DFT results

crystal & space group & case & theory & remark & result \\
\hline
tetragonal MoHfN2 & P4/nmm & - & LDA & - & electronic density of states near the Fermi level (within about 0.2 eV) 0.623 states/eV per atom \\
α-Ti & P63/mmc & - & PBEsol & - & electronic density of states near the Fermi level (within about 0.2 eV) 1.066 states/eV per atom; mean Fermi velocity ⟨vF⟩ 2.748 10⁵ m/s \\
trigonal Al2Ga2N3As & P3m1 & - & PBE & doubtful: the average over energy may be far from the value at the Fermi level itself, and can even change the other way & electronic density of states near the Fermi level (within about 0.2 eV) 0.111 states/eV per atom \\
MnFeNi6 & P4/mmm & -0.8% uniaxial strain along [001] & PBE & - & electronic density of states near the Fermi level (within about 0.2 eV) 0.741 states/eV per atom; spin polarization near the Fermi level -38.92 %; max. atomic spin moment ms 3.371 Bohr magnetons; energy difference ΔE with respect to the unstrained lattice 0.352 meV atom⁻¹; uniaxial stress (tension positive) -1.296 GPa \\
SnSb & F-43m & - & PBEsol & - & electronic density of states near the Fermi level (within about 0.2 eV) 1.054 states/eV per atom; mean Fermi velocity ⟨vF⟩ 4.663 10⁵ m/s \\
cubic IrSrPb2O6 & Fm-3m & - & PBE & - & electronic density of states near the Fermi level (within about 0.2 eV) 0.590 states/eV per atom \\
hexagonal Al3Cu3Ru2 & P-6m2 & - & LDA & - & electronic density of states near the Fermi level (within about 0.2 eV) 0.453 states/eV per atom \\
YAgGe & P-62m & -3% uniaxial strain along [11-20], other dimensions held & PBE & doubtful: the k-mesh, or the interpolation on it, may be too coarse & electronic density of states near the Fermi level (within about 0.2 eV) 0.137 states/eV per atom \\
tetragonal Ir2AgNi & P4mm & - & r²SCAN & - & electronic density of states near the Fermi level (within about 0.2 eV) 0.951 states/eV per atom; mean Fermi velocity ⟨vF⟩ 3.172 10⁵ m/s \\
tetragonal ordered Zr0.5Hf0.5N & P4/mmm & constrained to the ZrTiN2 lattice & PBEsol & - & electronic density of states near the Fermi level (within about 0.2 eV) 0.273 states/eV per atom; mean Fermi velocity ⟨vF⟩ 11.19 10⁵ m/s; G_VRH 204.0 GPa; Young's modulus (Voigt–Reuss–Hill average) 520.3 GPa; elastic modulus C11 647.8 GPa; elastic modulus C12 363.4 GPa \\
hexagonal ReSSe & P63mc & - & LDA & - & electronic density of states near the Fermi level (within about 0.2 eV) 0.698 states/eV per atom \\
Nb2Cr2CN & P4mm & -4.5% uniaxial strain along [100], other dimensions held & r²SCAN & - & electronic density of states near the Fermi level (within about 0.2 eV) 0.345 states/eV per atom; energy difference ΔE with respect to the unstrained lattice 44.11 meV atom⁻¹; uniaxial stress (tension positive) -29.47 GPa \\
wilkmanite (Ni3Se4) & - & +4.5% (010) biaxial strain, out-of-plane dimension fixed & PBE & - & electronic density of states near the Fermi level (within about 0.2 eV) 0.673 states/eV per atom; energy difference ΔE with respect to the unstrained lattice 33.98 meV atom⁻¹; mean biaxial stress (tension positive) 6.333 GPa \\
MnHgSSe & P3m1 & at 2 GPa & PBEsol & doubtful & electronic density of states near the Fermi level (within about 0.2 eV) 0.122 states/eV per atom; spin polarization near the Fermi level -7.97 % \\
orthorhombic TaRuO4 & Cmmm & 5 GPa & PBE & - & electronic density of states near the Fermi level (within about 0.2 eV) 0.636 states/eV per atom; spin polarization near the Fermi level -40.23 %; max. atomic spin moment ms 0.481 Bohr magnetons \\
hexagonal CoCuP & P-62m & - & LDA & - & electronic density of states near the Fermi level (within about 0.2 eV) 0.739 states/eV per atom \\
LiLaPbP2 & Pmmm & +0.75% uniaxial strain along [100] & PBE & - & electronic density of states near the Fermi level (within about 0.2 eV) 0.299 states/eV per atom; energy difference ΔE with respect to the unstrained lattice 0.376 meV atom⁻¹; uniaxial stress (tension positive) 0.723 GPa \\
tetragonal Al3Ag & P4/mmm & - & PBE & - & electronic density of states near the Fermi level (within about 0.2 eV) 0.363 states/eV per atom \\
WMoIrPt & Pmm2 & - & SCAN & - & electronic density of states near the Fermi level (within about 0.2 eV) 0.429 states/eV per atom; mean Fermi velocity ⟨vF⟩ 6.128 10⁵ m/s \\
hexagonal GaAuMg & P-62m & - & PBEsol & - & electronic density of states near the Fermi level (within about 0.2 eV) 0.273 states/eV per atom \\
rhombohedral ordered Sn0.1Ge0.9 & R3m & - & GFN1-xTB (tight binding) & doubtful: the k-mesh, or the interpolation on it, may be too coarse & electronic density of states near the Fermi level (within about 0.2 eV) 0.056 states/eV per atom \\
monoclinic ordered Ge0.5Sn1.5C3 & Cm & - & RPBE & - & electronic density of states near the Fermi level (within about 0.2 eV) 0.236 states/eV per atom \\
rhombohedral Pb2CdPdLi4 & R3m & - & PBE & - & electronic density of states near the Fermi level (within about 0.2 eV) 0.286 states/eV per atom \\
tetragonal SnZnLa6C2 & P4/mmm & - & PBEsol & - & electronic density of states near the Fermi level (within about 0.2 eV) 0.933 states/eV per atom \\